First-principles data

optB86b-vdW run on In3Zn2Sn (P4/mmm) (remark: doubtful: it includes the strain energy of another functional's geometry) finished: heat of formation = 0.1 eV atom⁻¹
SOGGA11 run on CsNa2SbSe4 (I-42m) (remark: doubtful: it includes the strain energy of another functional's geometry) finished: heat of formation = -0.6 eV atom⁻¹